## Sc6InAgZn4 in I4/mmm
LDA results
remark: doubtful: it includes the strain energy of another functional's geometry
E_form: -0.41 eV atom⁻¹

## SrSnO3 (strontium tin oxide) in Cmcm
PBEsol+D3(BJ) results
E_form: -2.42 eV atom⁻¹

## CdPb2S3 in Immm
HSE06 results
E_form: -0.58 eV atom⁻¹

## Ba2Sr2P2O in I4/mmm
SCAN results
remark: doubtful: it includes the strain energy of another functional's geometry
E_form: -1.81 eV atom⁻¹

## Pt2Ag2Zn intermetallic in I4/mmm
optB86b-vdW results
E_form: -0.24 eV atom⁻¹

## VPd5Zn intermetallic in P4/mmm
LDA results
E_form: -0.25 eV atom⁻¹

## Hf3PbC (hafnium lead carbide) in Cmcm
r²SCAN+rVV10 results
E_form: -0.63 eV atom⁻¹

## Hg3ZnTe4 in I-42m
r²SCAN+D3(BJ)+SOC results
E_form: -0.28 eV atom⁻¹